SCAN gives trigonal Ag2Si3 in P-3m1, no. 164 (at the lattice parameters of Pt2Si3) a density of states N(E) averaged over approximately E_F ± 0.2 eV of 0.373 states/eV per atom. PBEsol predicts that ZnRhTe in F-43m (+1.2% biaxial strain in the (110) plane) (remark: doubtful: the differences between the cells may be largely numerical noise or rounding) has a density of states N(E) averaged over approximately E_F ± 0.2 eV of 0.464 states/eV per atom. LDA predicts that tetragonal ZrMo7 in P4/mmm, no. 123 has a density of states N(E) averaged over approximately E_F ± 0.2 eV of 0.532 states/eV per atom. PBEsol predicts that Sc5AgAu4 in P4/mmm (remark: doubtful) has a density of states N(E) averaged over approximately E_F ± 0.2 eV of 0.827 states/eV per atom. rSCAN gives orthorhombic NbPt in Pmma, no. 51 (strained +4.5% in shear between [001] and [100]) a density of states N(E) averaged over approximately E_F ± 0.2 eV of 0.824 states/eV per atom and an average electron speed at the Fermi level of 4.104 10⁵ m/s. r²SCAN gives monoclinic ordered NiGe0.5Si0.5 in P21/m, no. 11 (ε_biax = -2% in the (001) plane) a density of states N(E) averaged over approximately E_F ± 0.2 eV of 0.300 states/eV per atom, an elastic strain energy of 9.773 meV per atom and a half-trace of the in-plane stress tensor (compression negative) of -6.078 GPa. LDA gives orthorhombic carbon ditelluride (CTe2) in Cmce, no. 64 (remark: doubtful: it relaxed to a cell whose proportions differ from the given one's by over 8%) a density of states N(E) averaged over approximately E_F ± 0.2 eV of 0.102 states/eV per atom. r²SCAN predicts that tetragonal Ta3B2 in P4/mbm, no. 127 (ε_biax = -3% in the (110) plane) has a density of states N(E) averaged over approximately E_F ± 0.2 eV of 0.248 states/eV per atom, an elastic strain energy of 41.48 meV per atom and a half-trace of the in-plane stress tensor (compression negative) of -18.45 GPa. HSE06 predicts that orthorhombic MgCdSn2O4 in Cmmm, no. 65 has a density of states N(E) averaged over approximately E_F ± 0.2 eV of 0.069 states/eV per atom. optB88-vdW predicts that orthorhombic HfZr2CoNi2Al3 in Amm2, no. 38 (ε_biax = +2% in the (001) plane) has a density of states N(E) averaged over approximately E_F ± 0.2 eV of 0.729 states/eV per atom. PBEsol+SOC predicts that hexagonal niobium carbide (NbC) in P-6m2, no. 187 (-0.8% [0001] uniaxial strain) has a density of states N(E) averaged over approximately E_F ± 0.2 eV of 0.840 states/eV per atom and an average electron speed at the Fermi level of 3.541 10⁵ m/s. PBEsol predicts that Cu2Ni3Sn2 in C2/m (at 6 GPa) has a density of states N(E) averaged over approximately E_F ± 0.2 eV of 0.581 states/eV per atom. rVV10 gives C15 NbCr2 in Fd-3m a density of states N(E) averaged over approximately E_F ± 0.2 eV of 1.193 states/eV per atom. r²SCAN gives rhombohedral GdScP2 in R-3m, no. 166 a density of states N(E) averaged over approximately E_F ± 0.2 eV of 0.091 states/eV per atom, a spin polarisation in the vicinity of the Fermi level of 21.62 % and a maximum local spin moment of 6.791 μB. HSE06 predicts that monoclinic Au3Li7 in C2/m, no. 12 has a density of states N(E) averaged over approximately E_F ± 0.2 eV of 0.286 states/eV per atom. LDA (VWN) gives Fe3Si in Fm-3m (+2.4% uniaxial strain along [001]) a density of states N(E) averaged over approximately E_F ± 0.2 eV of 1.064 states/eV per atom, an average electron speed at the Fermi level of 1.786 10⁵ m/s, a spin polarisation in the vicinity of the Fermi level of 27.96 % and a maximum local spin moment of 2.408 μB. As measured, unstrained Fe3Si (Cu2MnAl type, Fm-3m) has an ordered moment of 2.15 μB (for Fe, Fe II site). r2SCAN+SOC gives cubic W3Au in Pm-3n, no. 223 (+1.6% [111] uniaxial strain) (remark: doubtful) a density of states N(E) averaged over approximately E_F ± 0.2 eV of 0.646 states/eV per atom. LDA gives trigonal MgPd3Cu2 in P-3m1, no. 164 a density of states N(E) averaged over approximately E_F ± 0.2 eV of 0.211 states/eV per atom. rVV10 gives trigonal carbon diselenide (CSe2) in P-3m1, no. 164 a density of states N(E) averaged over approximately E_F ± 0.2 eV of 0.696 states/eV per atom, an average electron speed at the Fermi level of 5.157 10⁵ m/s and an energy relative to the Pnma phase of 725.9 meV per atom. r2SCAN+SOC predicts that cubic Nb3W5 in Im-3m, no. 229 (ε_biax = -3.6% in the (001) plane) has a density of states N(E) averaged over approximately E_F ± 0.2 eV of 0.429 states/eV per atom. optB88-vdW gives tetragonal Hf2Ir2Co2InGa in P-4m2, no. 115 (ε_biax = +2% in the (001) plane) a density of states N(E) averaged over approximately E_F ± 0.2 eV of 0.609 states/eV per atom. PBEsol gives Cr8Ni in I4/mmm a density of states N(E) averaged over approximately E_F ± 0.2 eV of 1.230 states/eV per atom. r2SCAN+D3(BJ) gives monoclinic TiAsTe4 in P2/m, no. 10 (remark: doubtful: the k-mesh, or the interpolation on it, may be too coarse) a density of states N(E) averaged over approximately E_F ± 0.2 eV of 0.441 states/eV per atom. r²SCAN gives orthorhombic Hf5ZrSn2Ge in Amm2, no. 38 (+2.4% [010] uniaxial strain) a density of states N(E) averaged over approximately E_F ± 0.2 eV of 0.327 states/eV per atom, an elastic strain energy of 6.206 meV per atom and a uniaxial stress (tension positive) of 3.901 GPa. HSE03 predicts that CsCl-type TiCo (remark: doubtful) has a density of states N(E) averaged over approximately E_F ± 0.2 eV of 0.357 states/eV per atom, a spin polarisation in the vicinity of the Fermi level of 57.57 % and a maximum local spin moment of 1.694 μB. PBEsol predicts that orthorhombic La4PtNi2Pd in Pmm2, no. 25 has a density of states N(E) averaged over approximately E_F ± 0.2 eV of 0.770 states/eV per atom. PBEsol gives YZnGa in P63/mmc a density of states N(E) averaged over approximately E_F ± 0.2 eV of 0.464 states/eV per atom. LDA predicts that RuNi5 in Amm2 has a density of states N(E) averaged over approximately E_F ± 0.2 eV of 1.832 states/eV per atom, a spin polarisation in the vicinity of the Fermi level of -42.14 % and a maximum local spin moment of 0.692 μB. HSE06 gives hexagonal SrAuAs in P-6m2, no. 187 a density of states N(E) averaged over approximately E_F ± 0.2 eV of 0.145 states/eV per atom, a Voigt–Reuss–Hill shear modulus of 32.48 GPa, a Young's modulus (Voigt–Reuss–Hill average) of 82.66 GPa, an elastic stiffness c11 of 137.3 GPa, an elastic stiffness c12 of 60.37 GPa and an elastic stiffness c13 of 21.90 GPa. HISS gives Au2CdPbS3Te in Cm (on the lattice of Ag2CdPbS3Te) (remark: doubtful: a control may not isolate what it is meant to, or may not be quite as described) a density of states N(E) averaged over approximately E_F ± 0.2 eV of 0.282 states/eV per atom. HSE12s predicts that tetragonal GdRhP in I41md, no. 109 has a density of states N(E) averaged over approximately E_F ± 0.2 eV of 0.369 states/eV per atom, a spin polarisation in the vicinity of the Fermi level of 8.15 % and a maximum local spin moment of 7.071 μB. r²SCAN predicts that trigonal In3AlN3P in P3m1, no. 156 has a density of states N(E) averaged over approximately E_F ± 0.2 eV of 0.075 states/eV per atom.